First-principles data

VPtAl2 [P4/mmm]; PBEsol; ρ × λ (directional average) 11.57 10⁻¹⁶ Ω m²; in-plane ρ0 × λ (⊥ c) 11.81 10⁻¹⁶ Ω m²; c-axis resistivity–mean free path product 11.12 10⁻¹⁶ Ω m²; Poisson's ratio (Voigt–Reuss–Hill average) 0.298; polycrystalline P-wave velocity 5.710 km/s; transverse sound velocity vt of the polycrystalline aggregate 3.060 km/s
AuYZr2 [#99]; PBEsol; ρ × λ (directional average) 13.10 10⁻¹⁶ Ω m²; in-plane ρ0 × λ (⊥ c) 11.83 10⁻¹⁶ Ω m²; c-axis resistivity–mean free path product 16.69 10⁻¹⁶ Ω m²; Poisson's ratio (Voigt–Reuss–Hill average) 0.311; polycrystalline P-wave velocity 3.978 km/s; transverse sound velocity vt of the polycrystalline aggregate 2.083 km/s
AlRh2Si [#123]; PBEsol; ρ × λ (directional average) 11.60 10⁻¹⁶ Ω m²; in-plane ρ0 × λ (⊥ c) 13.83 10⁻¹⁶ Ω m²; c-axis resistivity–mean free path product 8.771 10⁻¹⁶ Ω m²; Poisson's ratio (Voigt–Reuss–Hill average) 0.330; polycrystalline P-wave velocity 6.288 km/s; transverse sound velocity vt of the polycrystalline aggregate 3.165 km/s
TiIr2Ga [P4/mmm]; PBEsol; ρ × λ (directional average) 9.183 10⁻¹⁶ Ω m²; in-plane ρ0 × λ (⊥ c) 10.19 10⁻¹⁶ Ω m²; c-axis resistivity–mean free path product 7.668 10⁻¹⁶ Ω m²; Poisson's ratio (Voigt–Reuss–Hill average) 0.325; polycrystalline P-wave velocity 5.068 km/s; transverse sound velocity vt of the polycrystalline aggregate 2.579 km/s
YScAsTe [R3m]; PBEsol; ρ × λ (directional average) 22.36 10⁻¹⁶ Ω m²; in-plane ρ0 × λ (⊥ c) 16.75 10⁻¹⁶ Ω m²; c-axis resistivity–mean free path product 67.82 10⁻¹⁶ Ω m²; Poisson's ratio (Voigt–Reuss–Hill average) 0.237; polycrystalline P-wave velocity 4.958 km/s; transverse sound velocity vt of the polycrystalline aggregate 2.909 km/s
Mo2NiPt [#139]; PBEsol; ρ × λ (directional average) 7.454 10⁻¹⁶ Ω m²; in-plane ρ0 × λ (⊥ c) 7.229 10⁻¹⁶ Ω m²; c-axis resistivity–mean free path product 7.949 10⁻¹⁶ Ω m²; Poisson's ratio (Voigt–Reuss–Hill average) 0.318
Cu3SiZr2 [#166], on the lattice of Zr2Rh3Si; PBEsol; ρ × λ (directional average) 15.80 10⁻¹⁶ Ω m²; in-plane ρ0 × λ (⊥ c) 17.92 10⁻¹⁶ Ω m²; c-axis resistivity–mean free path product 12.77 10⁻¹⁶ Ω m²
Ag2BaRh [#160]; PBEsol; ρ × λ (directional average) 16.86 10⁻¹⁶ Ω m²; in-plane ρ0 × λ (⊥ c) 12.52 10⁻¹⁶ Ω m²; c-axis resistivity–mean free path product 55.22 10⁻¹⁶ Ω m²; Poisson's ratio (Voigt–Reuss–Hill average) 0.339
GeTi3Zn2 [#123]; r²SCAN; ρ × λ (directional average) 11.99 10⁻¹⁶ Ω m²; in-plane ρ0 × λ (⊥ c) 9.361 10⁻¹⁶ Ω m²; c-axis resistivity–mean free path product 27.28 10⁻¹⁶ Ω m²
AlBa2Ca [#123]; PBEsol; ρ × λ (directional average) 27.48 10⁻¹⁶ Ω m²; in-plane ρ0 × λ (⊥ c) 22.63 10⁻¹⁶ Ω m²; c-axis resistivity–mean free path product 48.17 10⁻¹⁶ Ω m²; Poisson's ratio (Voigt–Reuss–Hill average) 0.220; polycrystalline P-wave velocity 2.981 km/s; transverse sound velocity vt of the polycrystalline aggregate 1.786 km/s
HfPdRh2 [#123]; PBEsol; ρ × λ (directional average) 8.251 10⁻¹⁶ Ω m²; in-plane ρ0 × λ (⊥ c) 7.885 10⁻¹⁶ Ω m²; c-axis resistivity–mean free path product 9.095 10⁻¹⁶ Ω m²; Poisson's ratio (Voigt–Reuss–Hill average) 0.284; polycrystalline P-wave velocity 5.335 km/s; transverse sound velocity vt of the polycrystalline aggregate 2.930 km/s
BaZnSi [P-6m2]; PBEsol; ρ × λ (directional average) 55.16 10⁻¹⁶ Ω m²; in-plane ρ0 × λ (⊥ c) 47.63 10⁻¹⁶ Ω m²; c-axis resistivity–mean free path product 80.63 10⁻¹⁶ Ω m²; Poisson's ratio (Voigt–Reuss–Hill average) 0.228; polycrystalline P-wave velocity 4.327 km/s; transverse sound velocity vt of the polycrystalline aggregate 2.569 km/s
Al3Co2Mg [#123], on the lattice of MgRu2Al3; r²SCAN; ρ × λ (directional average) 18.55 10⁻¹⁶ Ω m²; in-plane ρ0 × λ (⊥ c) 17.59 10⁻¹⁶ Ω m²; c-axis resistivity–mean free path product 20.81 10⁻¹⁶ Ω m²
beta-AlLi [#227], +2.25% biaxial strain in the (110) plane; r²SCAN (remark: doubtful: the differences between the cells may be largely numerical noise or rounding); ρ × λ (directional average) 40.91 10⁻¹⁶ Ω m²
BTeZr2 [#166]; PBEsol; ρ × λ (directional average) 15.92 10⁻¹⁶ Ω m²; in-plane ρ0 × λ (⊥ c) 11.16 10⁻¹⁶ Ω m²; c-axis resistivity–mean free path product 107.8 10⁻¹⁶ Ω m²; Poisson's ratio (Voigt–Reuss–Hill average) 0.234; polycrystalline P-wave velocity 5.727 km/s; transverse sound velocity vt of the polycrystalline aggregate 3.374 km/s
HfNSc [#156]; PBEsol; ρ × λ (directional average) 16.25 10⁻¹⁶ Ω m²; in-plane ρ0 × λ (⊥ c) 14.48 10⁻¹⁶ Ω m²; c-axis resistivity–mean free path product 21.54 10⁻¹⁶ Ω m²; Poisson's ratio (Voigt–Reuss–Hill average) 0.362